## Ni4 Si1 Sn3 [Pm, no. 6]
r2SCAN results
calculated band gap: 0.0 eV

## Ga1 In1 N4 Sc2 [I$\bar{4}$m2, no. 119]
PBE results
calculated band gap: 1.5 eV

## Ba1 Hf1 O6 Sn1 Sr1 [Pmmm, no. 47]
HSE06 results
calculated band gap: 4.9 eV

## O8 Ti1 Zr3 [P$\bar{4}$3m, no. 215]
WC results
calculated band gap: 3.4 eV

## Co1 Cu1 Sn2 [P$\bar{3}$m1, no. 164], ε$_{biax}$ = -2.4% in the (11$\bar{2}$0) plane, all other strains zero
PBE results
calculated band gap: 0.0 eV

## Ga3 Hf1 Ni12 [P4/mmm, no. 123]
PBE results
calculated band gap: 0.0 eV

## SiGe [P3m1], +2.4% biaxial strain in the (0001) plane
WC results
calculated band gap: 0.2 eV
expt.: Si0.5Ge0.5 (alloy, amorphous): optical gap = 1.45 eV (film, hydrogenated a-Si,Ge:H, about 50 at.% Ge, glow discharge, Tauc plot)

## Ga2 In1 P3 [P3m1, no. 156], ε$_{biax}$ = +1.5% in the (0001) plane, all other strains zero
GW (G₀W₀@LDA) results
calculated band gap: 1.5 eV